Computed values

Calculations on ordered Y2AuIn0.5Ga0.5 (R-3m, rhombohedral) with MS0 yield a calculated Eg of 0.0 eV. With GW (G0W0@r2SCAN), we obtain for C10H6S2 (P-1, triclinic) a calculated Eg of 4.6 eV. Calculations on PuNi2Si2 (I4/mmm, tetragonal) with HSE06 hybrid DFT yield a calculated Eg of 0.0 eV. With WC, we obtain for Y4SnWS2 (P2/m, monoclinic) a N(E) within ~0.2 eV of EF of 0.657 states/eV per atom. With HSE06+D3(BJ), we obtain for C10H18Br2N4S2Sn (P-1, triclinic) (-1.2% uniaxial strain along [010]) (remark: doubtful: the cell's symmetry or starting geometry may have kept it from a lower structure) a calculated minimum direct energy gap of 4.539 eV. With DFT-LDA, we obtain for Ti4MoRh3 (P4/mmm, tetragonal) a N(E) within ~0.2 eV of EF of 0.902 states/eV per atom. With r2SCAN meta-GGA, we obtain for Ca2PtCuAl4 (Amm2, orthorhombic) an average volume per atom of 20 A^3/atom. In experiments on CdSiAs2 (I-42d), the band gap is 1.55 eV (chalcopyrite). With r2SCAN meta-GGA, we obtain for chalcopyrite CdSiAs2 a calculated minimum direct energy gap of 1.083 eV. Calculations on Pb4CdS2Se3 (R3m, rhombohedral) with r2SCAN meta-GGA yield a heat of formation of -0.7 eV atom⁻¹. Calculations on Nb2ZrTaW4Si4 (Amm2, orthorhombic) with optB86b-vdW yield a N(E) within ~0.4 eV of EF of 0.708 states/eV per atom. Calculations on CaCuO2 (P2_1/m, monoclinic) (at 6 GPa) with HSE06 hybrid DFT yield a N(E) within ~0.2 eV of EF of 0.158 states/eV per atom. With AM05, we obtain for SrS3 (P-42_1m, tetragonal) a bulk modulus B0 of 46 GPa.